Q: What does PBEsol give for Zr₂CSi in R3̄m (pressure: 2 GPa)?
A: The mean atomic volume is 15.6 Å³/atom.

Q: What does LDA give for Bi₂GaZnHg in P2/m?
A: The mean atomic volume is 25.9 Å³/atom.

Task: estimate the PET-OMat-S (machine-learned potential) result for ordered Mg₀.₂₅Cd₀.₇₅Te in Pm.
Answer: mean atomic volume 35.9 Å³/atom

Task: estimate the PET-OMat-S (machine-learned potential) result for ZrCr₂NbP₄ in Pm (pressure: 6 GPa).
Answer: mean atomic volume 15.1 Å³/atom